Simulation summary

[DFT (PBEsol)] beta-molybdenum diboride, Cu_Mo center, 1-in-8 replacement: density of states within about 0.4 eV of the Fermi energy = 0.300 states/eV per atom
[r2SCAN meta-GGA] Ba4PdAu (C2/c), (001) surface, 12.7 Å film: density of states within about 0.2 eV of the Fermi energy = 0.852 states/eV per atom
[DFT (PBEsol)] nickel carbide (Ni3C) (P6_322, No. 182), (11-20) slab, thickness t = 4.5 Å: density of states within about 0.2 eV of the Fermi energy = 0.861 states/eV per atom
[PET-OMat-S (machine-learned potential)] Sc3Te2S2 (C2/m, No. 12): minimum optical phonon frequency ω_min at the Γ point (imaginary modes negative) = 65.79 1/cm
[DFT (PBEsol)] Ir2PtNiAl4 (110) (P4mm, No. 99), thickness t = 4.2 Å: density of states within about 0.2 eV of the Fermi energy = 0.607 states/eV per atom
[HSE06 hybrid DFT] Rb2KAu3Bi2 (R-3m, No. 166), neutral V_Au center, 32-atom supercell: calculated highest occupied to lowest unoccupied eigenvalue gap = 0.000 eV
[DFT (PBEsol)] ZrAuGaSn (Pmmm), neutral Au vacancy, 32-atom cell, from the pure elements: formation energy E_f = 1.1 eV
[optB88-vdW] LaPdNiGe2 (P4/nmm), (100) surface, 8.4 Å film: density of states within about 0.2 eV of the Fermi energy = 0.509 states/eV per atom
[BEEF-vdW] Pd6NiIn5 (001) (Immm, No. 71), thickness t = 19.4 Å: workfunction = 4.5 eV
[HSE06 hybrid DFT] W3MoRu12 (Pmm2, No. 25), neutral V_W center (site 3 of 3), relative to the pure elements, supercell of 32 atoms (remark: doubtful: it includes the strain energy of another functional's geometry): formation energy E_f = 4.0 eV
[TM] VMo3 (Fm-3m, No. 225), Nb_V center, 1-in-8 replacement (remark: doubtful: it includes the strain energy of another functional's geometry): ΔE_sub = 0.2 eV
[r2SCAN meta-GGA] NpAl4 (100) (Imma, No. 74), thickness t = 4.4 Å (remark: not the ground state; doubtful): density of states within about 0.2 eV of the Fermi energy = 0.555 states/eV per atom, spin polarisation of the electronic states near the Fermi level = -11.79 %
[r2SCAN meta-GGA] AuAg (Pmma): formation enthalpy = -0.1 eV atom⁻¹; vs expt.: Ag0.5Au0.5 (alloy, Fm-3m): formation enthalpy -0.0412 eV/atom (solid solution)
[DFT (PBEsol)] V3W3Cr2 (010) (Immm, No. 71), thickness t = 6.4 Å: surface energy per unit area = 3.4 J m⁻²
[r2SCAN meta-GGA] Co7Ni2 (0001) (P-31m, No. 162), thickness t = 12.0 Å: average nearest-neighbor distance = 2.426 angstrom, height difference between the highest and lowest nuclei in the film = 10.03 angstrom, minimum nearest-neighbour distance = 2.406 angstrom
[r2SCAN meta-GGA] Nb2MoGa2 (101) (P4/mbm, No. 127), thickness t = 10.9 Å: density of states within about 0.2 eV of the Fermi energy = 0.546 states/eV per atom